Simulation summary

Rb2HgO2 (I4/mmm) by an optimally tuned hybrid (PBE-based) -> tuned share of exact exchange at short range 22.5 %, spread of the Wannier function that it's tuned on 1.64 Å²
AcHf2N3 (Immm) by r²SCAN -> formation energy -1.71 eV/atom